Task: estimate the r²SCAN result for a neutral Ga-on-Cr antisite in Ti2Cr2GaS8 [Imm2] (26-atom cell).
Answer: average displacement of first-nearest-neighbor atoms away from the defect site 0.042 Å and maximum change in position of a host atom 0.093 Å

Q: What does r²SCAN give for neutral Va_N (site 4 of 4) in AlGa₅N₆ [No. 25] (cell size N_atoms = 48)?
A: The average displacement of first-nearest-neighbor atoms away from the defect site is -0.063 Å and the maximum change in position of a host atom is 0.082 Å.

Q: What does r²SCAN give for neutral Va_Br in AuCuCs₂Cl₂Br₄ [No. 139] (cell size N_atoms = 30)?
A: The average displacement of first-nearest-neighbor atoms away from the defect site is 0.034 Å and the maximum change in position of a host atom is 0.380 Å.

Q: What does PBEsol give for neutral Y_In (site 1 of 2) in In₂YKBr₆ [No. 146] (cell size N_atoms = 30)?
A: The average displacement of first-nearest-neighbor atoms away from the defect site is -0.387 Å and the maximum change in position of a host atom is 0.900 Å.

Task: estimate the PBEsol result for neutral Si_Co in CoFe₃Si₄ [No. 146] (cell size N_atoms = 32) (remark: doubtful: the result may have an error that comes from the set-up or the analysis).
Answer: average displacement of first-nearest-neighbor atoms away from the defect site 0.023 Å

Q: What does HSE06 give for neutral Va_V in V₂HfSrO₈ [No. 2] (cell size N_atoms = 36)?
A: The average displacement of first-nearest-neighbor atoms away from the defect site is -0.400 Å and the maximum change in position of a host atom is 1.723 Å.

Q: What does r²SCAN give for neutral Va_Sb (5-fold site) in Pd₄CaSr₂Sb₃ [No. 115] (cell size N_atoms = 30)?
A: The average displacement of first-nearest-neighbor atoms away from the defect site is -0.601 Å and the maximum change in position of a host atom is 1.914 Å.

Q: What does HSE06 give for a neutral Si-on-Ge antisite in HfGe2Si3N8 [R-3m] (28-atom cell)?
A: The average displacement of first-nearest-neighbor atoms away from the defect site is -0.079 Å and the maximum change in position of a host atom is 0.084 Å.

Task: estimate the r²SCAN result for neutral Va_Mg in HfMg₂O₄ [No. 227] (cell size N_atoms = 28).
Answer: average displacement of first-nearest-neighbor atoms away from the defect site 0.199 Å and maximum change in position of a host atom 0.253 Å

Task: estimate the r²SCAN result for neutral In_Ga (next to 2 P and 2 Sb) in Ga₂InP₂Sb [No. 8] (cell size N_atoms = 36).
Answer: average displacement of first-nearest-neighbor atoms away from the defect site 0.137 Å and maximum change in position of a host atom 0.164 Å

Q: What does r²SCAN give for neutral Ta_Al (site 3 of 6) in Al₁₂Nb₃Ta [No. 10] (cell size N_atoms = 32)?
A: The average displacement of first-nearest-neighbor atoms away from the defect site is 0.002 Å and the maximum change in position of a host atom is 0.062 Å.

Task: estimate the r²SCAN result for neutral Va_N (site 4 of 5) in Al₅GaN₅P [No. 8] (cell size N_atoms = 36).
Answer: average displacement of first-nearest-neighbor atoms away from the defect site 0.048 Å and maximum change in position of a host atom 0.153 Å

Task: estimate the r²SCAN result for neutral Va_S (site 3 of 3) in NiZr₄S₈ [No. 12] (cell size N_atoms = 26).
Answer: average displacement of first-nearest-neighbor atoms away from the defect site 0.240 Å and maximum change in position of a host atom 0.366 Å

Q: What does r²SCAN give for neutral Va_Sn (site 3 of 4) in Sn₄SiGe₅ [No. 8] (cell size N_atoms = 30)?
A: The average displacement of first-nearest-neighbor atoms away from the defect site is -0.442 Å and the maximum change in position of a host atom is 0.565 Å.

Q: What does r²SCAN give for neutral Au_V in AuVHf₂C [No. 123] (cell size N_atoms = 30)?
A: The average displacement of first-nearest-neighbor atoms away from the defect site is 0.072 Å and the maximum change in position of a host atom is 0.072 Å.

Q: What does r²SCAN give for neutral Va_La (site 2 of 3) in La₅Mg₆Sr [No. 12] (cell size N_atoms = 24)?
A: The average displacement of first-nearest-neighbor atoms away from the defect site is -0.487 Å and the maximum change in position of a host atom is 0.533 Å.